DFT results

BaPb3Te4 in R-3m, temperature: 600, bands: hse06, carriers: holes, doping: 19 / r2SCAN's bands fitted to HSE06's (with spin-orbit coupling) / band-gap energy of the bands employed, from HSE06 with spin-orbit coupling (SOC) 0.67 eV
BaMo2O4(PO4)2 in P21/c / r2SCAN / shear modulus 38 GPa / elastic modulus (E) 95 GPa
TiGeO4 in I41md / r2SCAN / density 5.16 g/cm^3 / ΔE vs. competing phases 49 meV atom⁻¹ / E_coh 5.82 eV atom⁻¹
manganese gallate in Imma / Boltzmann equation in r2SCAN+U (remark: without scattering by spins) / κ_lat anisotropy ratio (max/min) at 300 K from BTE calculations using r2SCAN with a Hubbard U correction 1.08 / lowest directional κL at 300 K (r2SCAN+U, phonon BTE) 15.97 W m-1 K-1 / r2SCAN+U BTE lattice thermal conductivity κ_lat at 300 K, averaged over x, y and z 16.62 W m-1 K-1 / r2SCAN+U direction-averaged lattice thermal conductivity κL for 50 nm grains at 300 K 6.4 W m-1 K-1
Cr4ZnGaC2 in P-6m2 / PBEsol / formation energy per atom -0.1 eV atom⁻¹
CuMn3Br8 in C2/m / r2SCAN+U+rVV10 / density 4.59 g/cm^3 / ΔE vs. competing phases 23 meV atom⁻¹
Mg3Pd4Au in Pmmm / r2SCAN / density 9.15 g/cm^3 / ΔE vs. competing phases 2 meV atom⁻¹ / E_coh 3.76 eV atom⁻¹ / D(EF) 0.21 per eV per atom
MgHf2O5 in Cmcm / r2SCAN / density 7.23 g/cm^3 / ΔE vs. competing phases 42 meV atom⁻¹ / E_coh 7.13 eV atom⁻¹
Nb3Mo5 in Im-3m / r2SCAN, with independent particles / film k at 193 nm 3.15 / film refractive index at 193 nm 0.94 / thickness needed to block 193 nm light to OD 3 35 nm
BeAl2SiN4 in Pc, temperature: 900, bands: hse06, carriers: holes, doping: 19 / phonons at Γ and the response to a field (r2SCAN+rVV10) / DC dielectric constant specified in the AMSET settings 8.5 / effective polar phonon energy 117 meV
samarium oxysulfide in P-3m1 / r2SCAN (remark: 4f moments left out) / magnetic moment per atom 0.0 μB per atom
Sc5Co2In4 in Pbam / r2SCAN, from the optical spectrum / plasma frequency of the conduction electrons 2.69 eV
Ba2Sr2CaTi5O15 in Amm2 / an independent-particle absorption spectrum (r2SCAN, shifted to HSE06's gap) / theoretical optical absorption edge minus bandgap 0.60 eV / birefringence value (Δn) at λ = 589 nm 0.057 / RI at 589 nm 2.26
Pt3Te2 in Cmcm / r2SCAN / density 13.99 g/cm^3 / ΔE vs. competing phases 238 meV atom⁻¹ / E_coh 4.38 eV atom⁻¹ / D(EF) 0.44 per eV per atom
Na3In2Sn in P21/m / r2SCAN / density 4.39 g/cm^3 / ΔE vs. competing phases 24 meV atom⁻¹ / E_coh 2.12 eV atom⁻¹ / D(EF) 0.28 per eV per atom
Mo4Ni3 in P6/mmm / G0W0 from r2SCAN / hot-electron lifetime at 2 eV (G0W0) 5.3 fs / electron IMFP at 2 eV (G0W0) 2.4 nm / electron IMFP at 5 eV (G0W0) 1.0 nm / G0W0 hole lifetime at 2 eV 4.5 fs / hot-hole inelastic mean free path λh at 2 eV from one-shot GW 0.9 nm